DFT results

formula; system; experiment; functional; result
hexagonal hafnium diboride; palladium on the hafnium site (Pd_Hf), 1 in 8; -; PET-OMat-S (machine-learned potential); substitution energy 4.47 eV
MgZn2-type Os2Ce; -; band gap = 0 eV (C14 (MgZn2 type), a metal, no gap); HSE12s; calculated band gap 0.00 eV